[PBEsol] Ba2TiPbO6 (Amm2): Hill shear modulus = 65.91 GPa, Young's modulus E in the Hill approximation = 165.3 GPa, Voigt-Reuss-Hill Poisson ratio ν_VRH = 0.254, longitudinal wave speed c_L in a polycrystal = 5.262 km/s, polycrystalline transverse sound velocity = 3.022 km/s
[PBEsol] Ba3Sr2N2S2 (Cm): Hill shear modulus = 16.42 GPa, Young's modulus E in the Hill approximation = 43.63 GPa, largest normal-mode wavenumber at the simulation cell's Brillouin-zone center = 347.4 cm⁻¹, E_mix (ref. Sr5N2S2 and Ba5N2S2, both C2/m) = 13.16 meV per atom, Voigt-Reuss-Hill Poisson ratio ν_VRH = 0.329, longitudinal wave speed c_L in a polycrystal = 3.740 km/s
[PET-MAD-S 1.6 (machine-learned potential)] SrAgGaN (P4/nmm): Hill shear modulus = 34.81 GPa, Young's modulus E in the Hill approximation = 89.83 GPa, elastic stiffness coefficient c11 = 96.69 GPa, elastic stiffness coefficient c12 = 53.14 GPa, elastic stiffness coefficient c13 = 53.38 GPa, elastic stiffness coefficient c33 = 137.0 GPa
[SevenNet-l3i5 (machine-learned potential)] Ca4ZnCuO6 (C2/m): Hill shear modulus = 53.39 GPa, Young's modulus E in the Hill approximation = 136.5 GPa, Voigt-Reuss-Hill Poisson ratio ν_VRH = 0.279, longitudinal wave speed c_L in a polycrystal = 6.504 km/s, polycrystalline transverse sound velocity = 3.603 km/s, Debye temperature Θ_D from the average sound velocity = 508.7 K
[SevenNet-0 (machine-learned potential)] Lu2B2O4SeS (Cm): Hill shear modulus = 17.18 GPa, Young's modulus E in the Hill approximation = 46.62 GPa, Voigt-Reuss-Hill Poisson ratio ν_VRH = 0.356, longitudinal wave speed c_L in a polycrystal = 3.948 km/s, polycrystalline transverse sound velocity = 1.864 km/s, Debye temperature Θ_D from the average sound velocity = 236.8 K
[r2SCAN] AgCu2AsSe4 (Pmn21): Hill shear modulus = 21.38 GPa, Young's modulus E in the Hill approximation = 57.43 GPa, Voigt-Reuss-Hill Poisson ratio ν_VRH = 0.343, longitudinal wave speed c_L in a polycrystal = 3.962 km/s, polycrystalline transverse sound velocity = 1.936 km/s, Debye temperature Θ_D from the average sound velocity = 228.4 K
[r2SCAN] BaYAgSe3 (Cmcm): Hill shear modulus = 24.46 GPa, Young's modulus E in the Hill approximation = 62.67 GPa, Voigt-Reuss-Hill Poisson ratio ν_VRH = 0.281, longitudinal wave speed c_L in a polycrystal = 3.718 km/s, polycrystalline transverse sound velocity = 2.052 km/s
[SevenNet-l3i5+D3(BJ) (machine-learned potential)] K2TaBiO6 (Fm-3m): Hill shear modulus = 90.36 GPa, Young's modulus E in the Hill approximation = 223.9 GPa, Voigt-Reuss-Hill Poisson ratio ν_VRH = 0.239, longitudinal wave speed c_L in a polycrystal = 6.227 km/s, polycrystalline transverse sound velocity = 3.648 km/s, Debye temperature Θ_D from the average sound velocity = 502.1 K
[SevenNet-0 (machine-learned potential)] CuGeSbTe (R3m): Hill shear modulus = 8.56 GPa, Young's modulus E in the Hill approximation = 24.23 GPa, elastic stiffness coefficient c11 = 65.92 GPa, elastic stiffness coefficient c12 = 46.22 GPa, elastic stiffness coefficient c13 = 37.40 GPa, elastic stiffness coefficient c33 = 56.88 GPa
[PET-OMAD-S (machine-learned potential)] Zn4SSe3 (P-4m2): Hill shear modulus = 29.66 GPa, Young's modulus E in the Hill approximation = 77.27 GPa, elastic stiffness coefficient c11 = 112.9 GPa, elastic stiffness coefficient c12 = 29.53 GPa, elastic stiffness coefficient c13 = 53.01 GPa, elastic stiffness coefficient c33 = 89.68 GPa
[PET-OMat-S (machine-learned potential)] HfPtNiSi2 (I-4m2): Hill shear modulus = 59.98 GPa, Young's modulus E in the Hill approximation = 161.7 GPa, elastic stiffness coefficient c11 = 221.9 GPa, elastic stiffness coefficient c12 = 139.0 GPa, elastic stiffness coefficient c13 = 148.5 GPa, elastic stiffness coefficient c33 = 295.6 GPa
[PET-MAD-S 1.6 (machine-learned potential)] Mg2Y2HgAu3 (I4mm): Hill shear modulus = 24.80 GPa, Young's modulus E in the Hill approximation = 66.21 GPa, elastic stiffness coefficient c11 = 105.0 GPa, elastic stiffness coefficient c12 = 27.55 GPa, elastic stiffness coefficient c13 = 59.68 GPa, elastic stiffness coefficient c33 = 108.2 GPa